Task: estimate the binary-encounter-Bethe (BEB) theory on Hartree-Fock orbitals with an ωB97M-V threshold result for gaseous Si(vinyl)F2 (name: difluoro(vinyl)silicon) (remark: not checked against measurements).
Answer: k_ion (Maxwellian electrons, k_BT = 2 eV) 2.3e-16 m³/s, k_ion (Maxwellian electrons, k_BT = 3 eV) 1.6e-15 m³/s, k_ion (Maxwellian electrons, k_BT = 5 eV) 9.9e-15 m³/s and k_ion (Maxwellian electrons, k_BT = 10 eV) 5.3e-14 m³/s